Computed values

appearance of Cl⁺ from gaseous NH$_{2}$Cl under electron impact (co-products: NH$_{2}$ + 2 e⁻) by r2SCAN-D4//ωB97X-D3(BJ) (remark: not checked against measurements) → reaction threshold energy from thermochemistry at 0 K 15.48 eV
SiF$_{2}$Br⁺ formation from gas-phase SiF$_{2}$Br$_{2}$ (e⁻ + SiF$_{2}$Br$_{2}$ → SiF$_{2}$Br⁺ + Br + 2e⁻) by B2GP-PLYP-D3(BJ)//ωB97X-D3(BJ) (remark: not checked against measurements) → reaction threshold energy from thermochemistry at 0 K 12.39 eV
Cl⁻ production by DEA to gas-phase YCl$_{2}$(SH) with YCl(SH) as the neutral fragment by PBE0-D3(BJ)//ωB97X-D3(BJ) (remark: not checked against measurements) → reaction threshold energy from thermochemistry at 0 K 1.78 eV
the gas-phase dissociative electron attachment e⁻ + WCl2Br → WClBr + Cl⁻ by r2SCAN-D4//ωB97X-D3(BJ) (remark: not checked against measurements; a ground state's spin is unsure) → reaction threshold energy from thermochemistry at 0 K 0.94 eV